Q: What does r²SCAN give for a CuNi(001) slab (space group C2/m) (12.7 Å thick)?
A: The DOS near E_F (about ±0.2 eV) is 0.919 states/eV per atom and the max. atomic spin moment m_s is 0.630 μ_B.